Computed values

[r²SCAN] SrBi2O4 [I4/mmm]: average volume per atom = 18 Å^3/atom
[r2SCAN+rVV10] Rb₂CuTaTe₂Se₂ [C2/c]: magnetic moment per atom = 0.0 μB per atom
[r²SCAN] CoMnN2 [I-42d]: G-modulus = 59 GPa, E-modulus = 157 GPa
[HSE] SrZrW₂N₆ [C2/c]: theoretical Eg (direct) = 3.12 eV, theoretical band gap in the presence of spin-orbit coupling = 2.79 eV, density = 7.15 g/cm³, E_hull (compound itself excluded from the hull) = -61 meV atom⁻¹
[r²SCAN] RhIrP [P4/nmm], (210) surface: specific surface energy = 2.1 J m⁻²
[r²SCAN] Cu₃Mg₅TaN₆ [C2]: G-modulus = 20 GPa, E-modulus = 55 GPa
[r²SCAN] Pd₂Al [I4/mmm]: density = 9.26 g/cm³, E_hull (compound itself excluded from the hull) = 28 meV atom⁻¹, cohesive energy per atom = 4.73 eV/atom, electronic density of states at the Fermi level N(EF) = 0.33 per eV per atom [observed: Pd2Al (Pnma): density 9.339 g/cm³ (X-ray)]
[r²SCAN] Ba3Lu2WO9 [P-3m1]: G-modulus = 84 GPa, E-modulus = 209 GPa
[r2SCAN+rVV10] Ba2Ti9Sb9 [Cm]: density = 6.38 g/cm³, E_hull (compound itself excluded from the hull) = 38 meV atom⁻¹, cohesive energy per atom = 4.39 eV/atom, electronic density of states at the Fermi level N(EF) = 0.51 per eV per atom
[r²SCAN] NaBa5GeBiO2 [Pnnm], (100) surface (remark: perhaps lowered by a distortion): specific surface energy = 0.6 J m⁻²
[r²SCAN] LiAlSi2N4 [Pc]: average electron effective mass = 0.43 m₀
[r²SCAN] Nd₁₅Al₁₆O₄₈ [R32], neutral O-site vacancy (remark: 4f moments left out): net moment change per monovacancy (ΔM_vac) = -2.72 μB
[r²SCAN] hexagonal WC [P-6m2]: density = 15.61 g/cm³, cohesive energy per atom = 7.97 eV/atom, electronic density of states at the Fermi level N(EF) = 0.136 per eV per atom [observed: density 15.6 g/cm³ (298 K), cohesive energy 8.31 eV per atom (hexagonal, atomization energy from thermochemical data at 298 K)]
[r2SCAN+rVV10] Bi2MoO6 [P-421m]: enthalpy of formation = -1.8 eV/atom
[r²SCAN] orthorhombic NdVO₃, (111) surface (remark: may be polar): specific surface energy = 1.6 J m⁻²
[r2SCAN with independent particles and HSE06's gap, at 589 nm] BaSrZrNbO6 [R-3], gap: HSE06, wavelength: 589, thickness: 500: refractive index n at 589 nm (below the direct band gap) = 2.58, Δn at 589 nm (for hν < direct Eg) = 1.029